crystal, symmetry, method, result
K3La2NpS6, #12, r2SCAN+rVV10, average volume per atom 28 Å3/atom
LaIr2Al3, Cmcm, r2SCAN meta-GGA, unscreened Drude plasma frequency ħω_p 3.96 eV; lowest unscreened intraband plasma energy over electric-field directions 3.56 eV; lowest-energy plasmon 16.02 eV; negative of the ratio of the real to the imaginary part of the permittivity at 633 nm 0.39; solar absorptance of an opaque sample 43 %; light transmittance τ_v of a 10 nm layer 35 %
Fe2Pd6Pt, P21/c, r2SCAN meta-GGA, Fe 3d orbital occupancy per atom 6.3; E_F-referenced center of mass of the occupied Fe 3d partial DOS -3.91 eV; Pd 4d orbital occupancy per atom 9.3; E_F-referenced center of mass of the occupied Pd 4d partial DOS -2.81 eV; Pt 5d orbital occupancy per atom 9.1; E_F-referenced center of mass of the occupied Pt 5d partial DOS -2.96 eV
CaCuZn6, #123, r2SCAN meta-GGA, mean Bader charge on calcium atoms 1.40 e; mean Bader charge on copper atoms -0.41 e; mean Bader charge on zinc atoms -0.16 e